{"formula": "a free-standing (111) film of 6 cation layers cut from brookite (Pbca) TiO2", "case": "indexed on a 9.2 × 5.4 × 5.1 Å cell, bare", "xc": "LDA on r²SCAN+rVV10 geometries", "remark": "not checked against measurements; these methods wrongly put other TiO2 phases below rutile", "energy with the rutile-structured bulk (P42/mnm) taken as zero [meV per cation]": 182.9, "bulk energy of the corresponding polymorph with respect to rutile (P42/mnm) [meV per cation]": -31.7}
{"formula": "the intermediate in the aqueous cleavage of the Nb-O bond of NbO(OH)2-ONbO(OH)2 (a cluster model of Nb2O5) by H3PO4", "case": "3 further explicit waters, etchant at 1 mol/L, a path on which the metal first binds the new group; at this point: with the bond whole and a new group other than water on the metal", "xc": "B3LYP-D4/C-PCM", "Nb–O(leaving group) distance [Å]": 1.919}
{"formula": "Ge4SSe3", "sg": "P-1, no. 2", "case": "Au(i) defect, atomically ordered alloy, each species in equilibrium with its pure elemental phase", "xc": "HSE06", "remark": "a lower state may be missing; not checked against measurements", "formation energy with the Fermi level at midgap [eV]": 1.27, "lowest-formation-energy charge state at midgap [e]": 1, "formation energy at the VBM for charge state +1 [eV]": 0.54}
{"formula": "TiN(111), with a full layer of O in the places of the next N, and H on one O in three", "case": "reaction O-H* + WF6 → O-WF5* + HF (first ligand exchange), 0.93 nm² cell", "xc": "transition-state theory on RPBE//r²SCAN+rVV10", "remark": "r2SCAN+rVV10 missed its lab check on barriers", "log10 r (r in s⁻¹ per free site), from the gas phase at 1 Torr and 100 °C": -13.4, "log10 r (r in s⁻¹ per free site), from the gas phase at 1 Torr and 200 °C": -10.3, "log10 r (r in s⁻¹ per free site), from the gas phase at 1 Torr and 300 °C": -8.2, "log10 r (r in s⁻¹ per free site), from the gas phase at 1 Torr and 400 °C": -6.7, "base-10 logarithm of the rate constant (s⁻¹) at 100 °C, with the adsorbed state as the initial state": -5.5, "base-10 logarithm of the rate constant (s⁻¹) at 200 °C, with the adsorbed state as the initial state": -1.9}
{"formula": "Ge4S3Se", "sg": "P-1, no. 2", "case": "Hf(Ge) defect, chemically ordered alloy, 2i site, 3 S neighbors, mean bond length 2.44 Å", "xc": "HSE06", "remark": "a less sure level", "300 K emission peak width (FWHM) for capture of a VBM hole by the +1 charge state [eV]": 0.26}
{"formula": "4H-CSi", "sg": "P6_3mc, no. 186", "case": "(Ga(Si)–Cl(C)) defect complex, 4H polytype, charge -1, spin 1/2, on the hexagonal site of C and the hexagonal site of Si, about C1 symmetry, nucleus: Cl with 2 Si at 2.15 to 2.45 Å and 1 Ga at 2.32 Å, part of the defect, 2.45 Å from the atom with the most spin", "xc": "PBEsol on HSE06 geometries", "³⁵Cl quadrupole coupling constant [MHz]": -16.3, "spin density integrated over the atom's Voronoi cell [electrons]": 0.018}
{"formula": "the aqueous cleavage of the Si-C bond of SiF3-CH3 (a cluster model of a low-k organosilicate) by F⁻", "case": "6 further explicit waters, etchant at 1 mol/L, associative path", "xc": "ωB97M-V/SMD//B3LYP-D4", "remark": "this method missed its lab check", "electronic energy of the pre-reaction complex with respect to the separated reactants [kJ/mol]": -22.8, "electronic energy of intermediate 1 (adduct) referenced to the infinitely separated reactants [kJ/mol]": -64.1, "electronic energy of the second reaction intermediate (adduct) measured from the reactants at infinite separation [kJ/mol]": -53.7, "relative electronic energy of TS3 (Si–C scission with H transfer, separated reactants = 0) [kJ/mol]": 59.1, "electronic energy ΔE of the product complex referenced to the free reactants [kJ/mol]": -157.1}
{"formula": "amorphous indium zinc oxide with an atomic In:Zn ratio of 2:1", "case": "O atom (bonded to 3 In; 3.87 Å from the defect) at interstitial H (charge -1; as H on metal; nearest metals In at 1.8 Å, In at 1.9 Å, In at 3.0 Å, In at 3.4 Å and Zn at 3.7 Å)", "xc": "r2SCAN", "remark": "not checked against measurements; a learned potential made the glass; usually not the lowest form at this charge; includes a lasting rearrangement of the glass; without the cell's charged background, about 0.2 eV higher per unit of positive charge; with the core hole its sign may differ", "O 1s XPS binding energy shift (initial-state approximation) referenced to the mean of all O sites in the defect-free film [eV]": -0.68, "O 1s binding energy shift without final-state effects, relative to the same atom in the absence of the defect [eV]": 0.15}
{"formula": "Al3Ni2", "sg": "P-3m1, no. 164", "case": "Ar hopping between interstitial positions, fast-diffusion direction, parallel to the (001) plane", "xc": "r²SCAN + harmonic transition-state theory", "remark": "not checked against measurements; one saddle of the network is mostly a move of host atoms, with an assumed prefactor; most of the impurity would be trapped at vacancies, so a measured diffusivity would be lower; reaching this path from the most stable site may cost more", "log₁₀ D (D in m²/s) at 100 °C": -22.7, "log₁₀ D (D in m²/s) at 400 °C": -15.7, "log₁₀ D (D in m²/s) at 800 °C": -12.4, "effective activation energy of diffusivity, −kB d(ln D)/d(1/T), at 400 °C [eV]": 1.17, "common logarithm of the diffusion frequency factor D₀ in m²/s at 400 °C": -6.9}
{"formula": "Ge", "case": "C(i) defect, at the measured lattice, charge +1, spin 1/2, about C2v symmetry, nucleus: Ge with 4 Ge at 2.43 to 2.45 Å, 3.44 Å from the atom with the most spin, mean of 4 alike", "xc": "DD-PBE0 on HSE06 geometries", "remark": "the isotropic part lacks core polarization", "⁷³Ge Fermi contact hyperfine interaction [MHz]": -11.7, "uniaxial part (A∥ − A_iso)/2 of the Ge-73 hyperfine tensor [MHz]": -1.64}
{"formula": "rutile GeO2", "sg": "P4_2/mnm, no. 136", "case": "Zn(Ge) defect, net spin moment: 1 μB for charge -1, 0 μB for charge -2", "xc": "HISS", "remark": "such values missed their lab check", "vertical luminescence energy for conduction-band electron capture, initial defect charge -1 [eV]": 2.93, "vertical defect-to-conduction-band transition energy, initial charge -2 [eV]": 4.53, "vertical emission energy for radiative capture of a hole by the defect in charge state -2 [eV]": 0.51, "vertical photoionization energy for hole emission from charge state -1 [eV]": 2.11}
{"formula": "gaseous Co(NH2)(cod)⁺", "case": "quartet, cation of: amido(1,5-cyclooctadiene)cobalt", "xc": "ωB97X-D3(BJ)", "zero-point vibrational energy [eV]": 5.677}